Simulation summary

Crystal; Space group; Case; Theory; Remark; Result
BiOSe; I4/mmm; -; HSE06 + spin-orbit coupling; -; "S_undoped(600 K) -287 μV K⁻¹; S_undoped(900 K) -223 μV K⁻¹"
Ba₃B₂N₄; P2₁2₁2₁; -; r2SCAN; -; "mean on-site force constant Φii of Ba 87 N/m; mean on-site force constant Φii of B 579 N/m; mean on-site force constant Φii of N 314 N/m"
RbHf₂P₃O₁₂; R-3c; temp. 300 K; r2SCAN; -; "median mean free path of heat-carrying phonons 5.4 nm; median group velocity of heat-carrying phonons 2.6 km s⁻¹; thermal-conductivity-weighted median phonon lifetime 2.1 ps"
RhInZnO₄; Imma; temp. 300 K; r2SCAN; -; "κL along a 25 W/mK; lattice thermal conductivity along the b axis 20 W/mK; κL,c 20 W/mK"
Hg₂Ge₂As₃P; C2; holes in the valence band; r²SCAN + spin-orbit coupling; The undoped crystal's own electrons and holes change the coefficient by 10 μV/K or more up to 10¹⁹ per cm³ at 300 K, up to 10¹⁹ at 600 K and up to 10²⁰ at 900 K, and the second set's often at heavier doping and lower temperature too. Those values, of which some even have their sign reversed, hang on the gap, and on giving electrons and holes the same relaxation time. r2SCAN usually makes a gap too narrow. HSE06 gives these bands a gap of 0.04 eV; "thermopower at 600 K for a doping level of 1e+18 cm⁻³ -22 μV K⁻¹; thermopower at 600 K for a doping level of 1e+19 cm⁻³ 109 μV K⁻¹; thermopower at 600 K for a doping level of 1e+20 cm⁻³ 154 μV K⁻¹; thermopower at 600 K for a doping level of 1e+21 cm⁻³ 71 μV K⁻¹"
Bi₄Pd₄Zr₃; I-42m; -; r2SCAN; -; "max. longitudinal piezo coefficient e 0.01 C/m2; largest longitudinal piezoelectric charge coefficient 0.2 pC/N; maximum shear piezoelectric charge constant 0.4 pC/N; magnitude of dh 0.0 pC/N; largest longitudinal piezoelectric voltage constant 0.8 mV m/N; largest electromechanical coupling k_t² 0.0 %"
TaW3; Fm-3m; at 600 K; r2SCAN; -; "percentage ratio of third-order to harmonic forces under classical thermal sampling 10; four-phonon scattering as a percentage of all scattering of heat-carrying phonons 19; percentage contribution of tunneling to thermal conductivity 0.00"
SnLi₄S₄; Pnma; electron carriers; r²SCAN + spin-orbit coupling; -; "thermopower at 900 K for a doping level of 1e+18 cm⁻³ -719 μV K⁻¹; thermopower at 900 K for a doping level of 1e+19 cm⁻³ -521 μV K⁻¹; thermopower at 900 K for a doping level of 1e+20 cm⁻³ -322 μV K⁻¹; thermopower at 900 K for a doping level of 1e+21 cm⁻³ -118 μV K⁻¹"
LaRhSbO6; P312; -; r2SCAN; -; "La phonon band center 114 cm^-1; Rh phonon band center 267 cm^-1; Sb phonon band center 228 cm^-1; O phonon band center 438 cm^-1"
TlLuTe2; R-3m; -; r²SCAN and r²SCAN+rVV10; -; "electronic contribution to the dielectric constant 9.05; ε0 − ε∞ 11.5; index of refraction 3.01; birefringence Δn 0.120; reflectance R (hν < Eg) 0.251; clamped-ion polarisability 22.9 Å³ per formula unit"
RhYTeO₆; P-31c; temp. 600 K; r2SCAN; -; "a-axis κph within one 100 nm crystallite 5.4 W/mK; κL along b in a single 100 nm grain 5.4 W/mK; intragranular κ_lat along the c axis (grain size 100 nm) 3.5 W/mK"
Nb₇TaLi₈O₂₄; R3; temp. 600 K; r2SCAN; -; "percentage ratio of third-order to harmonic forces under classical thermal sampling 22; four-phonon scattering as a percentage of all scattering of heat-carrying phonons 12"
SrBa₃Si₈O₈N₈; P1; -; r2SCAN; -; "ΔE_hull 3 meV per atom; cohesive energy of the solid 6.08 eV/atom; calculated density 4.23 g cm⁻³"
HfSc₃Ag₃S₈; C2/m; -; r2SCAN; -; volume per atom 21.2 Å^3/atom
BaCuSb; P63/mmc; -; HSE06 + spin-orbit coupling; -; "Seebeck tensor component Saa at 300 K without doping 24 μV K⁻¹; Seebeck tensor component Saa at 600 K without doping 23 μV K⁻¹; Seebeck tensor component Saa at 900 K without doping 21 μV K⁻¹; intrinsic Seebeck coefficient along the c axis at 300 K -72 μV K⁻¹; intrinsic Seebeck coefficient along the c axis at 600 K -56 μV K⁻¹; intrinsic Seebeck coefficient along the c axis at 900 K -34 μV K⁻¹"
W₂VSe₂S₄; P3m1; -; r²SCAN+rVV10; has imaginary modes; phonon ω_min (imaginary modes negative) -10 cm^-1
Mn₂TeS₆; C2/m; temp. 600 K; r²SCAN+rVV10; -; "κL along a 2.6 W/mK; lattice thermal conductivity along the b axis 7.6 W/mK; κL,c 2.5 W/mK"
Pb₂CuO₄H₄Cl₂; P4mm; -; r²SCAN+rVV10 and HSE06; -; "max. longitudinal piezo coefficient e 0.06 C/m2; largest longitudinal piezoelectric charge coefficient 1.0 pC/N; maximum shear piezoelectric charge constant 1.8 pC/N; magnitude of dh 1.5 pC/N; largest longitudinal piezoelectric voltage constant 10.7 mV m/N; largest electromechanical coupling k_t² 0.1 %"
WCa₂SrN₄; Pmn2₁; temp. 300 K; r2SCAN; -; "a-axis κph within one 100 nm crystallite 4.9 W/mK; κL along b in a single 100 nm grain 2.8 W/mK; intragranular κ_lat along the c axis (grain size 100 nm) 5.1 W/mK"
Zn₂LaPN₄; I-42m; -; r2SCAN; -; "highest phonon frequency ω_max 954 cm^-1; frequency of the uppermost LO branch as q → 0 954 cm^-1; arithmetic mean of the phonon frequencies 403 cm^-1; Debye characteristic temperature from the first moment of the phonon spectrum 774 K; largest phonon band gap 193 cm^-1; zero-point energy (ZPE) 75.0 meV per atom"
ZrRuI6; P31m; -; r²SCAN+rVV10; without LO-TO splitting; highest Γ-point phonon frequency 206 cm^-1
TaAgS₃; Cmcm; -; r2SCAN; without LO-TO splitting; highest Γ-point phonon frequency 388 cm^-1
G-type La₂Si₂O₇; -; temp. 600 K; r2SCAN; -; "percentage ratio of third-order to harmonic forces under classical thermal sampling 20; four-phonon scattering as a percentage of all scattering of heat-carrying phonons 19; percentage contribution of tunneling to thermal conductivity 58"
YNaCs₂Cl₆; Fm-3m; -; r²SCAN+rVV10; -; "Cs phonon band center 47 cm^-1; Na phonon band center 180 cm^-1; Y phonon band center 163 cm^-1; Cl phonon band center 138 cm^-1"